Calculated properties

Within r²SCAN, a Ga(In)⁰ center (site 1 of 2) in monoclinic In₂GaAs₃ (P2₁) (24-atom cell, from the pure elements) is found to have an E_f of 0.02 eV.